Q: What does r2SCAN ΔSCF on r2SCAN+rVV10 geometries give for a surface Al atom (bonded to 3 O and H; 0.2 Å above the adsorbate-free surface's top heavy atom) beside reacted SiHMe3 (split into C2H7Si (on Al and O) and CH3 (on Al)) on bare α-Al2O3(0001) (coverage 0.73 per nm²) (remark: its lab check passed, but had no case like this; its calibration, in a metal, may not carry over; other products may be lower)?
A: The Al 2p3/2 XPS peak position on a binding-energy scale zeroed at the adsorbate-free surface's vacuum level and calibrated with one measured line is 78.74 eV.

Q: What does r2SCAN ΔSCF on r2SCAN+rVV10 geometries give for a surface Al atom (bonded to 6 Ru and 3 Al, and to O of the adsorbate; level with the adsorbate-free surface's top heavy atom; one of 2 alike) beside reacted SiMe3(OMe) (split into C3H9OSi (on Al and Ru) and CH3 (on Al and Ru)) on bare RuAl(110) (coverage 1.00 per nm²) (remark: its lab check passed, but had no case like this; its calibration, in a metal, may not carry over; other products may be lower)?
A: The Al 2p3/2 core-electron binding energy (CEBE) from EF on a scale anchored to one measured line is 72.24 eV.

Q: What does RPBE ΔSCF on r2SCAN+rVV10 geometries give for a surface Al atom (bonded to 6 Ni and 4 Al, and to F of the adsorbate; 0.1 Å above the adsorbate-free surface's top heavy atom) beside intact adsorbed SiMe3F on bare (110) face of NiAl (surface coverage 1.08 nm⁻²) (remark: its lab check passed, but had no case like this; its calibration, in a metal, may not carry over)?
A: The Al 2p3/2 core-electron binding energy (CEBE) from EF on a scale anchored to one measured line is 72.90 eV.

Task: estimate the r2SCAN ΔSCF on r2SCAN+rVV10 geometries result for a surface Al atom (bonded to 6 Al, and to C of the adsorbate; 0.6 Å above the adsorbate-free surface's top heavy atom) beside reacted InMe3 (split into C2H6In (on Al) and CH3 (on Al)) on bare Al(111) (coverage 0.91 per nm²) (remark: its lab check passed, but had no case like this; other products may be lower).
Answer: Al 2p3/2 core-electron binding energy (CEBE) from EF on a scale anchored to one measured line 72.56 eV, Al 2p3/2 binding energy shift relative to the substrate peak -0.09 eV, Al 2p3/2 initial-state shift vs. the substrate line -0.16 eV and final-state contribution to the Al 2p3/2 core-level shift relative to the substrate peak 0.07 eV

Q: What does PBEsol ΔSCF on r2SCAN+rVV10 geometries give for an Al atom (in C4H10Al; bonded to 2 C, and to O of the surface) of reacted AlEt3 (split into C4H10Al (on O) and C2H5 (on Si)) on amorphous SiO2 surface at a coverage of 4.1 Si-CH3 groups per nm² (surface coverage 0.69 nm⁻²) (remark: its lab check passed, but had no case like this; one small patch, and a learned potential made the glass; its calibration, in a metal, may not carry over; other products may be lower)?
A: The Al 2p3/2 XPS peak position on a binding-energy scale zeroed at the adsorbate-free surface's vacuum level and calibrated with one measured line is 79.03 eV.

Task: estimate the RPBE ΔSCF on r2SCAN+rVV10 geometries result for an Al atom (in C4H10AlO; bonded to O and C, and to O and Ir of the surface) of reacted AlMe2(OiPr) (split into C4H10AlO (on Ir and O) and CH3 (on O)) on Ir(111)-(2×2)-O (θ = 1/4, fcc sites) (surface coverage 0.98 nm⁻²) (remark: its lab check passed, but had no case like this; its calibration, in a metal, may not carry over; other products may be lower).
Answer: Al 2p3/2 core-electron binding energy (CEBE) from EF on a scale anchored to one measured line 72.54 eV

Q: What does r2SCAN ΔSCF on r2SCAN+rVV10 geometries give for a surface Al atom (bonded to 4 N, and to Ga of the adsorbate; 1.0 Å below the adsorbate-free surface's top heavy atom) beside reacted GaMe3 (split into CH3Ga (on Al and N) and 2 × CH3 (on Al)) on bare (10-10) face of AlN (surface coverage 1.08 nm⁻²) (remark: its lab check passed, but had no case like this; its calibration, in a metal, may not carry over; other products may be lower)?
A: The Al 2p3/2 XPS peak position on a binding-energy scale zeroed at the adsorbate-free surface's vacuum level and calibrated with one measured line is 77.56 eV.

Task: estimate the r2SCAN ΔSCF on r2SCAN+rVV10 geometries result for an Al atom (bonded to 3 Cl, and to 3 Cu of the surface) of intact adsorbed AlCl3 on bare Cu(111) (coverage 1.14 per nm²) (remark: its lab check passed, but had no case like this; its calibration, in a metal, may not carry over).
Answer: Al 2p3/2 core-electron binding energy (CEBE) from EF on a scale anchored to one measured line 73.90 eV

Q: What does PBEsol ΔSCF on r2SCAN+rVV10 geometries give for an Al atom (in CH3AlCl; bonded to C and Cl, and to 3 N of the surface) of the adsorbed product of the step N-H* + AlMe2Cl → N-AlMeCl* + CH4 on β-Si3N4(0001) with 6.0 NH2 and 6.0 NH per nm² (coverage 0.67 per nm²) (remark: its lab check passed, but had no case like this; its calibration, in a metal, may not carry over; the product may have lower forms)?
A: The Al 2p3/2 XPS peak position on a binding-energy scale zeroed at the adsorbate-free surface's vacuum level and calibrated with one measured line is 77.39 eV.